crystal & space group & functional & total magnetic moment per atom [μ_B/atom] \\
\hline
CdInTe$_{2}$ & R$\bar{3}$m, no. 166 & r2SCAN & 0.00 \\
SiPN3 & Pna21 & r2SCAN & 0.00 \\